Simulation summary

gas-phase reaction Hdmap → CH3NCH2CH(CH3)OH + CH3, Hdmap: 1-dimethylamino-2-propanol / PBE0-D3(BJ) (remark: not checked against measurements) / reaction enthalpy at 298 K 313.1 kJ/mol / reaction entropy at 298 K and 1 bar 183 J/(mol K)
the gas-phase ligand exchange SiHCl3 + BH3 → SiH2Cl2 + BH2Cl / PBE0-D3(BJ)//ωB97X-D3(BJ) (remark: not checked against measurements) / reaction enthalpy at 298 K -8.4 kJ/mol
the gas-phase reaction AlH2(iPr) → AlH3 + propene / CCSD(T)//PBE0-D3(BJ) (remark: not checked against measurements) / reaction enthalpy at 298 K 94.3 kJ/mol
gas-phase abstraction Ir(MeCp)(chd) + Cl → Ir(cyclo[C(CH2)CHCHCHCH])(chd) + HCl, chd: 1,3-cyclohexadiene / PW6B95-D3(BJ)//ωB97X-D3(BJ) (remark: the same calculation in ωB97M-V missed its lab check on transition metals' reaction enthalpies) / reaction enthalpy at 298 K -50.5 kJ/mol
homogeneous gas reaction in which TaCl5 and Si2H6 swap ligands to yield TaHCl4 and SiH3SiH2Cl / ωB97M-V//ωB97X-D3(BJ) (remark: not checked against measurements) / reaction enthalpy at 298 K 30.5 kJ/mol / Gibbs energy of reaction at 100 °C and 1 bar 19.3 kJ/mol / Gibbs energy of reaction at 200 °C and 1 bar 16.3 kJ/mol / Gibbs energy of reaction at 300 °C and 1 bar 13.4 kJ/mol / Gibbs energy of reaction at 400 °C and 1 bar 10.5 kJ/mol
the gas-phase silylation SiH3N(CH3)2 + Si2H6 → CH3N(CH3)SiH2SiH3 + SiH4 / PW6B95-D3(BJ)//ωB97X-D3(BJ) (remark: not checked against measurements) / reaction enthalpy at 298 K 3.2 kJ/mol
homogeneous gas reaction in which Ti(CH3)Cl3 and Al(CH3)3 swap ligands to yield Ti(CH3)2Cl2 and Al(CH3)2Cl / PBE0-D3(BJ)//ωB97X-D3(BJ) (remark: not checked against measurements) / reaction enthalpy at 298 K 3.9 kJ/mol
the gas-phase reaction GaH2F → GaH + HF / ωB97M-V//PBE0-D3(BJ) (remark: not checked against measurements) / reaction enthalpy at 298 K 152.8 kJ/mol / Gibbs energy of reaction at 298 K and 1 bar 117 kJ/mol / Gibbs energy of reaction at 500 K and 1 bar 92 kJ/mol / Gibbs energy of reaction at 700 K and 1 bar 68 kJ/mol